formula	system	method	remark	contribution of the gas-phase electronic energy to Δ‡G at T = 25 °C [kJ mol⁻¹]	solvation contribution to the Gibbs free energy of activation (implicit solvent, 25 °C) [kJ mol⁻¹]	ΔZPVE term in ΔG‡ (25 °C) [kJ mol⁻¹]	ΔH_therm contribution to ΔG‡(25 °C) [kJ mol⁻¹]	−TΔS‡ at 25 °C [kJ mol⁻¹]
the aqueous cleavage of the Si-O bond of SiF3-OSi(OH)3 (a cluster model of SiO2) by OH⁻	2 further explicit waters, etchant at 1 mol/L, associative path	ωB97M-V/SMD//B3LYP-D4	this method missed its lab check	102.2	-28.0	-8.7	-6.2	14.5
Si–Si bond cleavage in the silicon cluster model SiH3-SiH3 by OH⁻ in aqueous solution	associative pathway, 2 additional explicit waters, etchant concentration 1 mol/L	ωB97M-V/SMD//B3LYP-D4	this method missed its lab check	-80.2	65.8	8.6	-0.1	43.4
aqueous oxidation of the Si-C bond of Si(OSiH3)2(OH)-CH3 (a cluster model of a low-k organosilicate) by peracetic acid	stepwise oxidative pathway, 1 M etchant, 3 added explicit waters	ωB97M-V/SMD//B3LYP-D4	this method missed its lab check; probably too high, as this functional overestimates saddles with a long O-O bond	102.3	-4.4	3.3	-0.6	59.5
the aqueous cleavage of the Si-N bond of Si(OH)3-NHSiH3 (a cluster model of silicon nitride) by HF	4 further explicit waters, etchant at 1 mol/L, associative path	ωB97M-V/SMD//B3LYP-D4	this method missed its lab check; ωB97M-V's Si-N barriers are far below those from measured etch rates	-26.9	-0.4	20.4	-3.7	61.1
the aqueous cleavage of the In-N bond of In(NH2)2(NH3)-NHIn(NH2)2(NH3) (a cluster model of InN) by HCl	3 further explicit waters, etchant at 1 mol/L, its parts already together, a path on which the metal first binds the new group	ωB97M-V/SMD//B3LYP-D4	this method missed its lab check; the metal has fewer neighbors than in many solids, so may react far more easily than its film; the metal may hold too few waters; ωB97M-V's barriers on metals are below measured ones; forms with a further bridge, which can be much lower, were left out	103.1	-32.7	-5.2	0.3	-0.7
Ti-O bond-breaking reaction in wet etching of Ti silicate by aqueous HF (cluster model Ti(OH)3-OSi(OH)3)	3 added explicit waters, c(etchant) = 1 mol/L, via initial addition of the new group to the metal	ωB97M-V/SMD//B3LYP-D4	this method missed its lab check; the metal has fewer neighbors than in many solids, so may react far more easily than its film; the metal may hold too few waters; ωB97M-V's barriers on metals are below measured ones; forms with a further bridge, which can be much lower, were left out	65.4	-19.3	-5.0	-5.2	9.8
GeH2(SiH3)-H + H2O2 + HCl in water, oxidation at the Ge-H bond (cluster model of SiGe)	microsolvated by 3 additional waters, 1 M etchant with its components preassociated, oxidation in a single step	ωB97M-V/SMD//B3LYP-D4	this method missed its lab check; B3LYP-D4 and ωB97M-V disagree, so the saddle may be misplaced; probably too high, as this functional overestimates saddles with a long O-O bond; ωB97M-V's barriers for Ge and SiGe are far above those from measured etch rates	84.7	9.7	-7.2	3.5	39.0
rupture of the Si–N bond of Si(NH2)F2-N(SiH3)2 (a molecular model of silicon nitride) by the HF2⁻ anion together with the NH4⁺ cation in water	1 M pre-complexed etchant, +3 explicit H2O, associative route	ωB97M-V/SMD//B3LYP-D4	this method missed its lab check; probably overstates the barrier, as another protonated group would leave first; ωB97M-V's Si-N barriers are far below those from measured etch rates	7.9	53.5	-12.3	2.6	-9.9
the aqueous cleavage of the Si-Si bond of SiH(SiH3)2-SiH3 (a cluster model of silicon) by HF2⁻	no further explicit waters, etchant at 1 mol/L, direct path with no adduct	ωB97M-V/SMD//B3LYP-D4	this method missed its lab check; B3LYP-D4 and ωB97M-V disagree, so the saddle may be misplaced; a lower path may exist; with so few waters the barrier may be far off	-76.2	119.3	3.3	2.5	34.6
the aqueous cleavage of the Ti-O bond of TiF3-OTi(OH)3 (a cluster model of TiO2) by F⁻	3 further explicit waters, etchant at 1 mol/L, a path on which the metal first binds the new group	ωB97M-V/SMD//B3LYP-D4	this method missed its lab check; the metal has fewer neighbors than in many solids, so may react far more easily than its film; the metal may hold too few waters; ωB97M-V's barriers on metals are below measured ones; forms with a further bridge, which can be much lower, were left out	74.5	-12.4	-5.6	-6.6	10.6
Si–C bond oxidation by H2SO5 in aqueous solution for the Si(OSiH3)(OH)2-CH3 cluster model of low-k organosilicate glass	extra explicit H2O: 3, etchant: 1 M and preassociated, oxidation: multistep	ωB97M-V/SMD//B3LYP-D4	this method missed its lab check; probably too high, as this functional overestimates saddles with a long O-O bond	84.7	21.7	-2.4	-0.2	53.1
Sn–O bond cleavage in Sn(CH3)(OH)2-OSn(OH)2CH3 (tin-oxo photoresist cluster model) by HF in aqueous solution	3 added explicit waters, c(etchant) = 1 mol/L, via initial addition of the new group to the metal	ωB97M-V/SMD//B3LYP-D4	this method missed its lab check; the metal has fewer neighbors than in many solids, so may react far more easily than its film; the metal may hold too few waters; ωB97M-V's barriers on metals are below measured ones; forms with a further bridge, which can be much lower, were left out	6.9	15.2	0.3	-2.6	5.4
HF2⁻-induced Si-H bond rupture in the SiH(GeH3)2-H cluster of SiGe, with NH4⁺, in water	1 M pre-complexed etchant, +3 explicit H2O, associative route	ωB97M-V/SMD//B3LYP-D4	this method missed its lab check	44.7	-8.8	-0.9	2.1	46.4
the aqueous cleavage of the Si-O bond of SiF3-OSi(OH)3 (a cluster model of SiO2) by water	no further explicit waters, etchant at 1 mol/L, associative path	ωB97M-V/SMD//B3LYP-D4	this method missed its lab check	99.3	-11.0	-0.7	-3.7	31.5
the aqueous cleavage of the W-O bond of WO2(OH)-OWO2OH (a cluster model of WO3) by H2PO4⁻	3 further explicit waters, etchant at 1 mol/L, a path on which the metal first binds the new group	ωB97M-V/SMD//B3LYP-D4	this method missed its lab check; the metal has fewer neighbors than in many solids, so may react far more easily than its film; the metal may hold too few waters; ωB97M-V's barriers on metals are below measured ones; forms with a further bridge, which can be much lower, were left out	93.2	-49.4	-6.2	-0.2	-0.8
aqueous cleavage of the Si-H bond of Si-H at a corner of a ten-atom cage cut from silicon and capped with H, as on a (111) face (a cluster model of silicon) by water (helped by NH3)	associative pathway, 3 additional explicit waters, etchant concentration 1 mol/L	ωB97M-V/SMD//B3LYP-D4	this method missed its lab check	97.7	-34.9	-1.6	0.4	54.3